| Formula | Symmetry | Theory | First-step mass loss due to Te release [%] |
|---|---|---|---|
| orthorhombic Ga5As3Te3 | Pmm2, #25 | r²SCAN+rVV10 | 7.3 |